Computed values

Task: estimate the transition-state theory on HSE06-D3(BJ)//r2SCAN+rVV10 result for the ligand transfer F* + BCl3 → Cl* + BFCl2, which hands Cl to a top Si atom (originally bonded to 3 N and 1 F) on Si3N4(0001) (beta phase) with surface concentrations of 6.0 × 10¹⁴ F/cm² and 6.0 × 10¹⁴ NH/cm² (surface unit cell of 1.50 nm²) (remark: r2SCAN+rVV10 missed its lab check on barriers).
Answer: log10(rate/s⁻¹) per free site, from the gas at 1 Torr and 150 °C -13.7, log10(rate/s⁻¹) per free site, from the gas at 1 Torr and 250 °C -10.9, log10(rate/s⁻¹) per free site, from the gas at 1 Torr and 350 °C -9.0, base-10 logarithm of the forward rate constant in s⁻¹ at 150 °C, with the adsorbed state as the initial state -7.4, base-10 logarithm of the forward rate constant in s⁻¹ at 250 °C, with the adsorbed state as the initial state -3.8 and base-10 logarithm of the forward rate constant in s⁻¹ at 350 °C, with the adsorbed state as the initial state -1.4

Q: What does r2SCAN give for a Ga atom (bonded to 4 O; 3.38 Å from the defect) at an O vacancy holding one H (charge +1; as H on metal; the missing O was bonded to 1 Ga and 3 Zn; nearest metals Ga at 1.8 Å, Zn at 2.1 Å, Zn at 2.3 Å, Zn at 2.8 Å and Zn at 2.9 Å) in non-crystalline InGaZnO4 formed by cooling at 270 kelvin per picosecond (remark: such values missed their lab check; a learned potential made the glass)?
A: The C_Q(⁷¹Ga) is -14.7 MHz and the asymmetry parameter η of the electric field gradient tensor is 0.89.

Task: estimate the LDA on r2SCAN+rVV10 geometries result for a polar Pca2_1 HfO2(111) slab between the (0001) faces of two ruthenium electrodes shorted together (t = 6 cation layers, hcp Ru strained to film, monodomain, abrupt interfaces, P = 0 for cubic fluorite) (remark: the same calculation in r2SCAN+rVV10 missed its lab check; includes any change in the interface's bonding).
Answer: change in electron Schottky barrier height on polarization reversal (P away from minus toward the electrode) -0.18 eV

Q: What does ωB97M-V//ωB97X-D3(BJ) give for the gas-phase ion-pair formation e⁻ + Zn(acac) → Zn⁺ + acac⁻ + e⁻ (acac: acetylacetonato) (remark: not checked against measurements)?
A: The minimum energy thermochemically required for the reaction at 0 K is 8.35 eV.

Task: estimate the HSE06 result for substitutional boron on the silicon site in 3C-SiC (3C polytype, charge 0, spin 1/2, about C3v symmetry, nucleus: B with 3 C at 1.65 to 1.66 Å, part of the defect, 2.42 Å from the atom with the most spin) (remark: in a test radical the isotropic part was over 25% off the all-electron value).
Answer: boron-11 hyperfine tensor eigenvalue closest to zero 2.25 MHz, intermediate-magnitude principal value of A(¹¹B) -4.33 MHz, largest-magnitude principal value of the ¹¹B hyperfine tensor -4.33 MHz and core contribution to A_iso(¹¹B) -0.42 MHz

Q: What does optB88-vdW//r2SCAN+rVV10 give for the reaction Hf(NMe2)4 → C8H23HfN4* + H* (by C-H scission; Hf(NMe2)4 = tetrakis(dimethylamido)hafnium) at a full inhibitor layer of CF3COOH (bound by CF3COOH → C2O2F3* + ½ H2; 6.3 per nm²) on bare Ru(0001) (1.57 nm² cell) (remark: not checked against measurements; other bonds change too; the inhibitors move aside, over an unknown barrier)?
A: The reaction energy from the separated reactants to the adsorbed products is 0.79 eV.

Task: estimate the optB88-vdW//r2SCAN+rVV10 result for the reaction O-[C4H12NSi]* + MoCl5 → O-MoCl4* + [C4H12NSi]Cl at a full inhibitor layer of bis(dimethylamino)dimethylsilane (bound by SiMe2(NMe2)2 + H* → SiC4H12N* + C2H7N; 1.8 per nm²), less one molecule per cell, on a-Al2O3 (7.2 OH/nm²) (1.11 nm² surface unit cell) (remark: not checked against measurements; one patch of a glass that a learned potential made; other bonds change too; the slab has a lower form).
Answer: reaction energy from the separated reactants to the adsorbed products -1.21 eV and ΔE_rxn (separated reactants → separated products) -0.59 eV

Q: What does rev-vdW-DF2 give for Mo(C6H6)(CO)2 adsorbed on Mo(110)?
A: The shortest adsorbate-surface Mo-Mo bond length is 2.57 Å, the minimum bond length from adsorbed-species carbon to surface molybdenum is 2.09 Å, the minimum bond length from adsorbed-species oxygen to surface molybdenum is 2.13 Å, the longest intra-adsorbate Mo-C bond length is 2.37 Å, the max. C-C bond length (adsorbate) is 1.43 Å and the length of the C–O bond in the adsorbed state is 1.37 Å.